Computed values

Task: estimate the HSE06 result for H_i in a melt-quenched a-InGaZnO4 model, dT/dt = -3 K/ps during the quench (mean over 5 sites with 1 In + 1 Zn around the site) (remark: a learned potential made the glass; not checked against measurements; in r2SCAN it would probably ionise first at some sites).
Answer: min. hopping barrier (single hop), H moving among metals, charge state -1 0.70 eV